First-principles data

NiCuGa6 [Cmmm]
functional: r2SCAN
real part ε<sub>1</sub> of the complex permittivity for 633 nm light: -6.4
ε″(633 nm): 36

tetragonal AlZn<sub>4</sub>Cu<sub>4</sub> [I4/mmm, No. 139]
functional: r2SCAN
real part ε<sub>1</sub> of the complex permittivity for 633 nm light: -17
ε″(633 nm): 22

cubic Ru<sub>2</sub>NbHf [Fm-3m, No. 225]
functional: r2SCAN
real part ε<sub>1</sub> of the complex permittivity for 633 nm light: 13
ε″(633 nm): 23

rhombohedral TaBS [R-3m, No. 166]
functional: r2SCAN+rVV10
real part ε<sub>1</sub> of the complex permittivity for 633 nm light: 9.0
ε″(633 nm): 9.2